DFT results

β-ZrF4(100) plus one ZrF4 formula unit, reaction Zr* + 4 F* + 2 Zn(C2H5)2(g) → ZrF2(C2H5)2(g) + 2 ZnF(C2H5)(g) at the added Zr atom (originally bonded to 6 F), 1.54 nm² surface cell; HSE06-D3(BJ)//r²SCAN+rVV10 (remark: r2SCAN+rVV10 missed its lab check on which materials etch); net reaction energy per atom removed 3.99 eV
MgCl2(10-14) surface, reaction Mg* + 2 Cl* + NH3(g) → Mg vacancy + MgCl2(NH3)(g) at a top Mg atom (originally bonded to 5 Cl), 1.56 nm² surface cell; RPBE//r²SCAN+rVV10 (remark: not checked against measurements); net reaction energy per atom removed 0.94 eV
periodic bulk crystal of ZnO in P63mc, etch reaction ZnO(s) + 2 Htfac(g) → Zn(tfac)2(g) + H2O(g) (tfac = trifluoroacetylacetonate); RPBE//r²SCAN+rVV10 (remark: only r2SCAN+rVV10 has a lab check's verdict); net reaction energy per atom removed -0.20 eV
fluorinated (-111)-oriented slab of monoclinic ZrO2 with 18.0 × 10¹⁴ fluorine atoms per cm², reaction Zr* + 4 F* + 3 HNMe2(g) → Zr vacancy + ZrF(NMe2)3(g) + 3 HF(g) at a top Zr atom (originally bonded to already come out onto the surface, 6.4 Å from its site, and has 6 F), 1.33 nm² cell of a rebuilt version of the surface; HSE06-D3(BJ)//r²SCAN+rVV10 (remark: r2SCAN+rVV10 missed its lab check on which materials etch; the surface has many rebuilt forms, and lower ones may exist; the surface is metastable, as it has a lower form); net reaction energy per atom removed 5.81 eV
NiCl2(10-14) surface, reaction Ni* + 2 Cl* + 2 HNMe2(g) → Ni vacancy + Ni(NMe2)2(g) + 2 HCl(g) at a top Ni atom (originally bonded to 5 Cl), 1.44 nm² surface cell; r²SCAN+rVV10 (remark: this method missed its lab check on which materials etch; its electronic state is in doubt); net reaction energy per atom removed 5.13 eV
chlorinated monoclinic HfO2(-111), with 9.2 Cl per nm², reaction Hf* + 4 Cl* + 2 CH4(g) → Hf vacancy + HfCl2(CH3)2(g) + 2 HCl(g) at a top Hf atom (originally bonded to 4 O and 3 Cl), 1.31 nm² cell; r²SCAN+rVV10 (remark: this method missed its lab check on which materials etch; includes the strain of a crowded layer; may include a rearrangement of the surface); net reaction energy per atom removed 5.83 eV
bulk ScF3 in Pm-3m, etch reaction ScF3(s) + CH3OH(g) → ScF2(OCH3)(g) + HF(g); HSE06-D3(BJ)//r²SCAN+rVV10 (remark: only r2SCAN+rVV10 has a lab check's verdict); net reaction energy per atom removed 4.16 eV
(0001) surface of fluorinated α-Al2O3, 10.2 F atoms/nm², reaction Al* + 3 F* + 3 CH3OH(g) → Al vacancy + Al(OCH3)3(g) + 3 HF(g) at a top Al atom (originally bonded to 3 F and 3 O), 1.37 nm² cell of a rebuilt version of the surface; HSE06-D3(BJ)//r²SCAN+rVV10 (remark: r2SCAN+rVV10 missed its lab check on which materials etch; the starting site has a lower form; the surface has many rebuilt forms, and lower ones may exist); net reaction energy per atom removed 6.01 eV
CoCl2(10-14) surface, reaction Co* + 2 Cl* + 2 HI(g) → Co vacancy + CoI2(g) + 2 HCl(g) at a top Co atom (originally bonded to 5 Cl), 1.49 nm² surface cell; rev-vdW-DF2//r²SCAN+rVV10 (remark: r2SCAN+rVV10 missed its lab check on which materials etch); net reaction energy per atom removed 1.71 eV
5-fold site of α-AlF3(01-12), reaction Al* + 3 F* + Ga(NMe2)3(g) → Al vacancy + AlF2(NMe2)(g) + GaF(NMe2)2(g) at a top Al atom (originally bonded to 5 F), 1.92 nm² surface cell; HSE06-D3(BJ)//r²SCAN+rVV10 (remark: r2SCAN+rVV10 missed its lab check on which materials etch); net reaction energy per atom removed 5.38 eV
GaF3(01-12) slab with one more GaF3 unit, reaction Ga* + 3 F* + 2 SiCl4(g) → GaFCl2(g) + 2 SiFCl3(g) at the added Ga atom (originally bonded to 6 F), 2.01 nm² surface cell; HSE06-D3(BJ)//r²SCAN+rVV10 (remark: r2SCAN+rVV10 missed its lab check on which materials etch); net reaction energy per atom removed 0.70 eV
InF3(01-12) surface, reaction In* + 3 F* + SiBr4(g) → In vacancy + InF2Br(g) + SiFBr3(g) at a top In atom (originally bonded to 6 F), 1.17 nm² surface cell; r²SCAN+rVV10 (remark: this method missed its lab check on which materials etch); net reaction energy per atom removed 3.64 eV
clean β-Ga2O3(010) surface, reaction Ga* + 3 CF3COOH(g) → Ga vacancy holding 3 H + Ga(CF3COO)3(g) at a top Ga atom (originally bonded to 3 O), 1.37 nm² surface cell; RPBE//r²SCAN+rVV10 (remark: r2SCAN+rVV10 missed its lab check on which materials etch; the surface is metastable, as it has a lower form); net reaction energy per atom removed -2.81 eV
bulk HfF4 in C2/c, etch reaction HfF4(s) + 2 CH3SH(g) → HfF2(SCH3)2(g) + 2 HF(g); HSE06-D3(BJ)//r²SCAN+rVV10 (remark: only r2SCAN+rVV10 has a lab check's verdict); net reaction energy per atom removed 4.06 eV
amorphous-state AlOF, reaction Al* + 3 F* + 2 CO(g) → Al vacancy + AlF3(CO)2(g) at a top Al atom (originally bonded to 4 F and 2 O), 1.39 nm² cell of a rebuilt version of the surface; r²SCAN+rVV10 (remark: not checked against measurements; one site of one small amorphous model); net reaction energy per atom removed 4.42 eV
β-ZrF4(100) plus one ZrF4 formula unit, reaction Zr* + 4 F* + 3 C2H6(g) → ZrF(C2H5)3(g) + 3 HF(g) at the added Zr atom (originally bonded to 6 F), 1.54 nm² surface cell; RPBE//r²SCAN+rVV10 (remark: r2SCAN+rVV10 missed its lab check on which materials etch); net reaction energy per atom removed 7.47 eV
fluorinated rutile SnO2(110) slab with 9.3 surface F per nm², reaction Sn* + 4 F* + H2(g) → Sn vacancy + SnHF3(g) + HF(g) at a top Sn atom (originally bonded to 5 O and 1 F), 1.29 nm² surface cell; r²SCAN+rVV10 (remark: this method missed its lab check on which materials etch; sensitive to the slab's thickness); net reaction energy per atom removed 6.09 eV
YF3(010) surface, reaction Y* + 3 F* + 2 pyridine(g) → Y vacancy + YF3(py)2(g) (py = pyridine) at a top Y atom (originally bonded to 8 F), 1.66 nm² surface cell; RPBE//r²SCAN+rVV10 (remark: not checked against measurements); net reaction energy per atom removed 1.67 eV
periodic bulk crystal of LaF3 in P-3c1, etch reaction LaF3(s) + H2(g) → LaHF2(g) + HF(g); r²SCAN+rVV10; net reaction energy per atom removed 7.08 eV
periodic bulk crystal of ZnF2 in P42/mnm, etch reaction ZnF2(s) + HCOOH(g) → ZnF(HCOO)(g) + HF(g); RPBE//r²SCAN+rVV10 (remark: only r2SCAN+rVV10 has a lab check's verdict); net reaction energy per atom removed 1.25 eV
NiF2(110) surface, reaction Ni* + 2 F* + CH4(g) → Ni vacancy + NiF(CH3)(g) + HF(g) at a top Ni atom (originally bonded to 5 F), 1.20 nm² surface cell; ωB97M-V//r²SCAN+rVV10 (remark: r2SCAN+rVV10 missed its lab check on which materials etch); net reaction energy per atom removed 6.86 eV
bulk Cu in Fm-3m, etch reaction Cu(s) + HBr(g) + PMe3(g) → CuBr(PMe3)(g) + 0.5 H2(g); r²SCAN+rVV10; net reaction energy per atom removed -0.38 eV
SnF4(001) surface, reaction Sn* + 4 F* + HCOOH(g) → Sn vacancy + SnF3(HCOO)(g) + HF(g) at a top Sn atom (originally bonded to 6 F), 1.65 nm² surface cell; ωB97M-V//r²SCAN+rVV10 (remark: r2SCAN+rVV10 missed its lab check on which materials etch); net reaction energy per atom removed 4.12 eV
periodic bulk crystal of In2O3 in Ia-3, etch reaction 1/2 In2O3(s) + 3 HCl(g) + 2 CH3CN(g) → InCl3(CH3CN)2(g) + 1.5 H2O(g); r²SCAN+rVV10; net reaction energy per atom removed -1.56 eV